Simulation summary

HgZn3S3Se [P3m1]
functional: MACE-MPA-0 (machine-learned potential)
shear modulus (Hill average): 24.65 GPa
Young's modulus (Hill average): 65.01 GPa
elastic constant C11: 91.89 GPa
elastic constant C12: 46.68 GPa
elastic constant C13: 36.15 GPa
elastic constant C33: 116.4 GPa

HfSnS₄, two-dimensional (2D) nanosheet
functional: HSE06
electron affinity: 6.0 eV

Ag₂In [No. 25], (100) biaxial strain, ε = +2.4%
functional: LDA
density of states within about 0.4 eV of the Fermi level: 0.304 states/eV per atom

Pb₂Hg₃SeTe₄ [No. 44]
functional: PBEsol
lattice constant a: 4.585 Å
lattice constant b: 27.37 Å
lattice constant c: 5.560 Å
density: 7.644 g/cm³
mean distance to the nearest neighbour: 2.811 Å
shortest distance from Te to its first shell of neighbours: 2.785 Å

ordered SnS₀.₅Se₀.₅ [No. 166]
functional: SevenNet-0 (machine-learned potential)
bulk modulus: 51 GPa

ordered NbAs₀.₅P₀.₅ [No. 8], -3% uniaxial strain parallel to [100]
functional: r2SCAN
density of states within about 0.4 eV of the Fermi level: 0.238 states/eV per atom
energy relative to the unstrained cell: 10.22 meV/atom
uniaxial stress, positive in tension: -6.468 GPa

AgMnGe₂O₆ [No. 3]
functional: PBE+U
magnetic moment: 0.0 μB per atom

ordered Co₂Hf₀.₅Zr₀.₅Si₂ [No. 12], -2% uniaxial strain parallel to [100]
functional: SevenNet-0 (machine-learned potential)
energy relative to the unstrained cell: 2.692 meV/atom
uniaxial stress, positive in tension: -3.178 GPa